DFT results

r2SCAN meta-GGA gives an O atom (bonded to 3 In and 1 Zn; 3.67 Å from the defect) at interstitial H (charge +1; as a hydroxyl; nearest metals Zn at 2.4 Å, Ga at 2.5 Å, In at 2.6 Å, In at 2.7 Å and In at 2.7 Å) in amorphous InGaZnO_x (In/Ga/Zn molar ratio 2/1/1) (remark: such values missed their lab check; a learned potential made the glass) a C_Q (e²qQ/h) of ¹⁷O of 2.31 MHz and a quadrupolar asymmetry parameter ηQ of 0.31. harmonic transition-state theory on rev-vdW-DF2 predicts that cyclo[CCH(O)CCHCHCH]* → CCHCHCHCCHO* on Mo(111) (remark: this method missed its lab check on barriers) has a log10 of the forward rate constant in s⁻¹ at 200 °C of 4.7, a log10 of the forward rate constant in s⁻¹ at 300 °C of 6.2, a log10 of the forward rate constant in s⁻¹ at 400 °C of 7.4 and a log₁₀ of the backward rate constant kb (s⁻¹) at 300 °C of 1.3. r2SCAN+rVV10 predicts that the etch step (*N)2(*NH)SiF + HF(g) + NH3(g) → (*N)(*NH)SiF2 + *NH + NH3(g) (HF breaking the Si-N back bond (to *N), with NH3 as the proton's relay) on β-Si3N4(0001) with surface densities of 6.0 NH2/nm² and 6.0 NH/nm² (1.50 nm² supercell) has a d_Si-F (new bond, product) of 1.60 Å and a d_N-H (new bond, product) of 1.01 Å. rev-vdW-DF2 gives AlH(CH3)* → Al(CH3)* + H* on Al/Co-terminated CoAl(110) an Al-H bond length in the transition state (breaking bond) of 2.30 Å, an absolute value of the transition-state imaginary frequency, frozen slab of 369 1/cm and a Q_ads^TS (Bader, net) of 0.69 e. DD-r2SCAN predicts that N on C's site next to O on C's site in C (Fd-3m) (in its lowest form at each charge) has a V_rel (q = +1, EF = VBM) of 1.9 Å^3, a ΔV_rel (q = +1, EF = EC) of 2.7 Å^3, a dΔE_f/dε for (001) in-plane biaxial strain (positive in tension), q = +1, εF = 0 at the VBM of -97 meV/%, a strain derivative of the defect formation energy for uniaxial stress along [110] (tensile strain positive), charge state +1, EF at the VBM, minimum over defect orientations of -161 meV/% and an upper limit over orientations of the formation energy vs. tensile strain slope, uniaxial stress along [110], charge +1, Fermi energy at the valence band edge of 65 meV/%. HSE06 hybrid DFT gives wurtzite Zn0.67Mg0.33O with 2.08% of the anions replaced by Se (stress-free, Zn32Mg16O47Se SQS supercell, one configuration) (remark: the same calculation in r2SCAN+rVV10 missed its lab check) a high-frequency dielectric constant perpendicular to the c axis of 3.41 and an ε∞,∥ of 3.47. scalar-relativistic CCSD(T) gives an isolated system of one neutral lithium atom and one neutral vanadium atom (head-on approach along the lowest potential curve found, at the stated c.m. energy) (remark: not checked against measurements; less sure, as one determinant describes the pair poorly) a minimum internuclear distance at a collision energy of 1 eV of 1.686 Å. rev-vdW-DF2 predicts that C2H2 adsorbed on Si-precovered Ir(111) with 16.5 Si atoms per nm² (supercell area of 1.03 nm²) (remark: the surface itself rearranges; the layer has a lower arrangement that the search missed; the layer is metastable) has a shortest interfacial C–Si bond, adsorbate C to surface Si of 1.91 Å, a d(C–H) in the adsorbate of 1.10 Å and a d_C–C of the adsorbed species of 1.52 Å. DFT (PBEsol) predicts that zinc- and silicon-codoped wurtzite Al0.67Sc0.33N, with 4.17% and 4.17% of cation sites occupied, respectively (stress-free, Al28Sc16Si2Zn2N48 SQS supercell, one configuration) (remark: not checked against measurements) has an a-axis length of 3.262 Å and a unit-cell parameter c of 4.995 Å. HSE06 hybrid DFT gives Fe on Ti's site in rutile TiO2 (P42/mnm) (charge +2, spin 2, about Cs symmetry, nucleus: O with 1 Fe at 1.90 Å and 2 Ti at 1.95 to 2.00 Å, 1.9 Å from the atom with the most spin, mean of 2 alike) a l = 1 component of the spin population in the atom's PAW sphere of 0.033 electrons. TASK on r2SCAN+rVV10 geometries predicts that a ferroelectric o-phase (Pca21) Hf0.5Zr0.5O2 (001) layer between two grounded W (110) contacts (8 cation monolayers of ordered alloy, misfit taken up by straining the bcc W, abrupt interfaces, no domain walls, 1/2 ML of O added at the top interface (ML = one per outermost cation), upward polarization referred to cubic fluorite) (remark: the same calculation in HSE06 missed its lab check) has an electron barrier height for polarization directed away from the interface of 1.84 eV, a Schottky barrier for electrons ΦBn (P toward the contact) of 1.73 eV, a p-type SBH (polarization away from the interface) of 3.50 eV and an EF − EV at the interface that the polarisation points towards of 3.62 eV. r2SCAN meta-GGA gives an O atom (bonded to 1 In and 2 Ga; 3.39 Å from the defect) at an O vacancy (charge 0; the missing O was bonded to 3 In and 1 Zn; nearest metals In at 1.9 Å, In at 2.0 Å, In at 2.4 Å, Zn at 2.7 Å and Ga at 3.6 Å) in amorphous InGaZnO_x (In/Ga/Zn molar ratio 4/1/1) (remark: not checked against measurements; a learned potential made the glass; it may ionize in a larger cell; with the core hole its sign may differ) an O 1s XPS binding energy shift (initial-state approximation) referenced to the mean of all O sites in the defect-free film of -0.34 eV and an O 1s binding energy shift without final-state effects, relative to the same atom in the absence of the defect of -0.01 eV.